{"formula": "tetragonal NiRhFe₂", "sg": "P4/mmm", "case": "uniaxial strain ε = +0.75% along [001]", "xc": "DFT-PBE", "lattice constant a [Å]": 3.012, "lattice constant c [Å]": 11.09, "density [g/cm³]": 9.021, "mean distance to the nearest neighbour [Å]": 2.524, "shortest distance from Fe to its first shell of neighbours [Å]": 2.470, "longest distance from Fe to its first shell of neighbours [Å]": 2.611}
{"formula": "SnTaS₃Se", "case": "isolated sheet", "xc": "DFT (r2SCAN)", "lattice constant a [Å]": 3.618, "lattice constant b [Å]": 6.538, "mean distance to the nearest neighbour [Å]": 2.490, "height between the outermost atoms [Å]": 2.962, "shortest distance from Ta to its first shell of neighbours [Å]": 2.367, "longest distance from Ta to its first shell of neighbours [Å]": 2.662}
{"formula": "trigonal AlGa₂PAs₂", "sg": "P3m1", "case": "+0.5% biaxial strain parallel to (0001)", "xc": "DFT-PBE", "lattice constant a [Å]": 4.025, "lattice constant c [Å]": 9.778, "density [g/cm³]": 4.204, "mean distance to the nearest neighbour [Å]": 2.437, "shortest distance from Ga to its first shell of neighbours [Å]": 2.442, "longest distance from Ga to its first shell of neighbours [Å]": 2.486}
{"formula": "tetragonal ordered BaSe₀.₅S₀.₅", "sg": "P4/mmm", "case": "+2.4% biaxial strain parallel to (001)", "xc": "DFT-PBEsol", "lattice constant a [Å]": 4.678, "lattice constant c [Å]": 6.417, "density [g/cm³]": 4.560, "mean distance to the nearest neighbour [Å]": 3.209, "shortest distance from S to its first shell of neighbours [Å]": 3.209, "longest distance from S to its first shell of neighbours [Å]": 3.308}
{"formula": "zircon (ZrSiO₄)", "case": "-1.5% biaxial strain parallel to (001)", "xc": "DFT-PBEsol", "lattice constant a [Å]": 6.519, "lattice constant c [Å]": 6.049, "density [g/cm³]": 4.737, "mean distance to the nearest neighbour [Å]": 1.705, "shortest distance from O to its first shell of neighbours [Å]": 1.628, "longest distance from O to its first shell of neighbours [Å]": 1.628, "experiment": "unstrained ZrSiO4 (zircon, I41/amd): a = 6.607, c = 5.982 Å, density = 4.65 g/cm³ (specific gravity)"}
{"formula": "monoclinic ordered W₀.₅Mo₀.₅O₃", "sg": "P2₁/m", "case": "uniaxial strain ε = -2.4% along [010]", "xc": "rev-vdW-DF2", "lattice constant a [Å]": 3.865, "lattice constant b [Å]": 3.649, "lattice constant c [Å]": 14.49, "density [g/cm³]": 6.109, "mean distance to the nearest neighbour [Å]": 1.780, "shortest distance from W to its first shell of neighbours [Å]": 1.708}
{"formula": "Cu2InAlO4", "sg": "P-6m2", "case": "at 4 GPa", "xc": "DFT-PBEsol", "lattice constant a [Å]": 3.031, "lattice constant c [Å]": 23.03, "density [g/cm³]": 6.035, "mean distance to the nearest neighbour [Å]": 1.882, "shortest distance from In to its first shell of neighbours [Å]": 2.119, "longest distance from In to its first shell of neighbours [Å]": 2.120}
{"formula": "orthorhombic TiZrGe₂S₈", "sg": "Immm", "xc": "DFT-PBE", "lattice constant a [Å]": 7.114, "lattice constant b [Å]": 8.300, "lattice constant c [Å]": 8.477, "density [g/cm³]": 3.588, "mean distance to the nearest neighbour [Å]": 2.392}
{"formula": "tetragonal BiNa", "sg": "P4/mmm", "xc": "DFT-PBEsol", "lattice constant a [Å]": 3.400, "lattice constant c [Å]": 4.810, "density [g/cm³]": 6.930, "mean distance to the nearest neighbour [Å]": 3.400, "shortest distance from Na to its first shell of neighbours [Å]": 3.400, "longest distance from Na to its first shell of neighbours [Å]": 3.400, "experiment": "a = 3.467, c = 4.82 Å (tetragonal), density = 6.65 g/cm³ (X-ray)"}
{"formula": "trigonal ordered SnS₁.₇₅Te₀.₂₅", "sg": "P3m1", "xc": "r2SCAN+D3(BJ)", "lattice constant a [Å]": 3.704, "lattice constant c [Å]": 24.30, "density [g/cm³]": 4.754, "mean distance to the nearest neighbour [Å]": 2.607, "shortest distance from Te to its first shell of neighbours [Å]": 2.889, "longest distance from Te to its first shell of neighbours [Å]": 2.889}
{"formula": "NbReS2Te2", "sg": "P-6m2", "xc": "PBE+D3(BJ)", "lattice constant a [Å]": 3.373, "lattice constant c [Å]": 12.83, "density [g/cm³]": 7.863, "mean distance to the nearest neighbour [Å]": 2.596, "shortest distance from Re to its first shell of neighbours [Å]": 2.413, "longest distance from Re to its first shell of neighbours [Å]": 2.413}
{"formula": "orthorhombic GaB₃N₂P₂", "sg": "Imm2", "case": "+1.6% biaxial strain parallel to (010)", "xc": "PBE+D3(BJ)", "lattice constant a [Å]": 3.049, "lattice constant b [Å]": 14.54, "lattice constant c [Å]": 5.174, "density [g/cm³]": 2.781, "mean distance to the nearest neighbour [Å]": 1.715, "shortest distance from N to its first shell of neighbours [Å]": 1.441}